crystal	space group	system	functional	longest center-to-vertex distance in the As coordination polyhedron [Å]	perpendicular strain ε⊥ along the (100) normal [%]
WMoP2As2	Cm, No. 8	-1% isotropic strain within the (100) plane	DFT-r2SCAN	2.614	0.503